First-principles data

DFT-r2SCAN run on rhombohedral InHf2(PO4)3 (space group R-3c, #167) finished: bulk-to-shear modulus ratio = 2.41, longitudinal wave velocity = 6.53 km/s, transverse sound velocity = 3.38 km/s, average sound velocity = 3.78 km/s, Debye temp. = 460 K, minimum phonon thermal conductivity = 1.2 W m⁻¹ K⁻¹
DFT-r2SCAN run on rhombohedral TaRh3 (space group R-3m, #166) finished: bandgap calculated with spin–orbit coupling (SOC) = 0.00 eV